Calculated properties

With r2SCAN, we obtain for SrTiSi2O7 (Cmcm) (-0.75% uniaxial strain along [001]) an a of 5.362 Å, a lattice constant b of 14.48 Å, a c-axis length of 7.030 Å, a ρ_calc of 3.695 g/cc, a mean nearest-neighbour distance of 1.712 Å and a shortest O nearest-neighbour distance of 1.589 Å. Calculations on PoCl (C2/m, #12) (+1.5% biaxial strain in the (001) plane) with r2SCAN+D3(BJ) yield an a of 13.91 Å, a lattice constant b of 4.311 Å, a c-axis length of 10.27 Å, a ρ_calc of 6.426 g/cc, a mean nearest-neighbour distance of 2.752 Å and a shortest Po nearest-neighbour distance of 2.555 Å.